First-principles data

Task: estimate the r2SCAN meta-GGA result for NiSi(010)/Si(001) contact with Al dopant atoms on interfacial Si sites (impurity sheet density 1.69×10¹⁴ cm⁻²) (remark: an idealized interface; this method failed its lab check).
Answer: energy relative to the main interface site (in place of Si, in the interior of NiSi) 0.17 eV

Q: What does r2SCAN+rVV10 give for tetragonal ZrSiS(001) on tetragonal AgGaSe₂(101) (remark: this method failed a lab check: work of separation)?
A: The work of separation is 0.33 J/m².

Q: What does a dielectric-dependent hybrid with spin–orbit coupling give for the LaInO₃/PbHfO₃ heterojunction grown on LaInO₃(001) (remark: this method failed a lab check: barrier for electrons)?
A: The electron barrier from the first layer into the second is -0.796 eV.

Task: estimate the r2SCAN with HSE06 band edges result for Ir2Si on Si(110), with segregated S (remark: this method failed its lab check).
Answer: electron barrier 0.26 eV and hole barrier 0.86 eV